DFT results

triclinic AlGe [P1̄, no. 2] was studied in DFT-r2SCAN, where its net magnetization equals 0.00 μB/atom.